Simulation summary

Calculations on the neutral Va_S defect (site 4 of 4) in a sheet of Hf3PtS8 (36-atom cell) with HLE16 (remark: doubtful) yield an ionization energy of 7.7 eV.
With HSE, we obtain for P substituting for O (site 2 of 2) in Sr5CaO6 (C2/m) (1 in 24) a calculated widest gap near the Fermi level of 2.067 eV, a calculated gap between filled and empty levels of 1.427 eV and a net spin moment of the cell of 1 μB.